r2SCAN+rVV10 gives AlSb(110) (F-43m) on a SiO$_{2}$(100) (I-42d) substrate a shortest interatomic distance across the interface of 1.72 Å. r2SCAN+rVV10 predicts that MoTe$_{2}$(001) (P2$_{1}$/m) on a PtS(100) (P4$_{2}$/mmc) substrate has a shortest interatomic distance across the interface of 2.70 Å and an interfacial dipole of -0.31 eV.